According to r²SCAN + SOC, barium tin fluoride (BaSn2F10) in C2/c has a valence spin splitting of 0.00 meV, a valence spin splitting coefficient α of 0.00 eV Å, a conduction spin splitting of 0.00 meV and a conduction spin splitting coefficient α of 0.00 eV Å. According to r²SCAN + SOC, Ag2BaSiTe2Se2 in C2 has a valence spin splitting of 4 meV, a valence spin splitting coefficient α of 0.12 eV Å, a conduction spin splitting of 3 meV and a conduction spin splitting coefficient α of 0.14 eV Å. At the r²SCAN + SOC level, PtC10N2H8Br2Cl2 in P-1 shows a valence spin splitting of 0.00 meV, a valence spin splitting coefficient α of 0.00 eV Å, a conduction spin splitting of 0.00 meV and a conduction spin splitting coefficient α of 0.00 eV Å. According to r²SCAN + SOC, Be3(PO4)2·2H2O in C2/c has a valence spin splitting of 0.00 meV, a valence spin splitting coefficient α of 0.00 eV Å, a conduction spin splitting of 0.00 meV and a conduction spin splitting coefficient α of 0.00 eV Å. According to r²SCAN + SOC, CsHBrF in Pm has a valence spin splitting of 0.00 meV, a valence spin splitting coefficient α of 0.13 eV Å and a conduction spin splitting of 0.00 meV. According to r²SCAN + SOC, TlSH in Cmcm has a valence spin splitting of 0.00 meV, a valence spin splitting coefficient α of 0.00 eV Å, a conduction spin splitting of 0.00 meV and a conduction spin splitting coefficient α of 0.00 eV Å. At the r²SCAN + SOC level, arsenopyrite-type RuSbTe shows a valence spin splitting of 0.00 meV, a valence spin splitting coefficient α of 0.00 eV Å, a conduction spin splitting of 0.00 meV and a conduction spin splitting coefficient α of 0.00 eV Å. According to r²SCAN + SOC, Mg2TaN3 in C2/m has a valence spin splitting of 0.00 meV, a valence spin splitting coefficient α of 0.00 eV Å, a conduction spin splitting of 0.00 meV and a conduction spin splitting coefficient α of 0.00 eV Å. At the r²SCAN + SOC level, strontium lanthanum fluoride (SrLa2F8) in Cm shows a valence spin splitting of 5 meV and a conduction spin splitting of 3 meV. According to r²SCAN + SOC, lithium gallium hafnium chloride (LiGaHfCl6) in P-31c has a valence spin splitting of 0.00 meV, a valence spin splitting coefficient α of 0.00 eV Å, a conduction spin splitting of 0.00 meV and a conduction spin splitting coefficient α of 0.00 eV Å. According to r²SCAN + SOC, lanthanum yttrium aluminum oxide (La7YAl8O24) in Pm-3m has a valence spin splitting of 0.00 meV, a valence spin splitting coefficient α of 0.00 eV Å, a conduction spin splitting of 0.00 meV and a conduction spin splitting coefficient α of 0.00 eV Å. According to r²SCAN + SOC, AuGaSe2 in P42/m has a valence spin splitting of 0.00 meV, a valence spin splitting coefficient α of 0.00 eV Å, a conduction spin splitting of 0.00 meV and a conduction spin splitting coefficient α of 0.00 eV Å.